Li<sub>2</sub>Ba<sub>2</sub>BiSb in Imma by SevenNet-0 (machine-learned potential) => transverse speed of sound in a polycrystal 1.700 km/s, elastic Debye temperature 178.3 K
Sc<sub>5</sub>CoGa<sub>4</sub> in P4/mmm by DFT-PBEsol => transverse speed of sound in a polycrystal 2.789 km/s, elastic Debye temperature 357.6 K
Cu<sub>4</sub>TlIn<sub>3</sub>Te<sub>8</sub> in C2 by SevenNet-l3i5 (machine-learned potential) => transverse speed of sound in a polycrystal 1.621 km/s, elastic Debye temperature 171.4 K
Sc<sub>5</sub>Bi<sub>3</sub>SbTe in Cm by MACE-MPA-0 (machine-learned potential) => transverse speed of sound in a polycrystal 2.348 km/s, elastic Debye temperature 259.5 K
Ag<sub>2</sub>AlGaS<sub>2</sub>Te<sub>2</sub> in C2 by PET-OMat-S (machine-learned potential) => transverse speed of sound in a polycrystal 1.747 km/s, elastic Debye temperature 196.2 K
Ru<sub>2</sub>Co<sub>4</sub>PtGeSi<sub>4</sub> in I4mm by MACE-MPA-0 (machine-learned potential) => transverse speed of sound in a polycrystal 2.743 km/s, elastic Debye temperature 400.8 K
Zr<sub>2</sub>ScPt<sub>3</sub>Zn<sub>3</sub> in Amm2 by DFT (r2SCAN) => transverse speed of sound in a polycrystal 1.970 km/s, elastic Debye temperature 255.5 K
Na<sub>2</sub>In<sub>2</sub>AsP in P-1 by DFT (r2SCAN) => transverse speed of sound in a polycrystal 1.984 km/s, elastic Debye temperature 222.4 K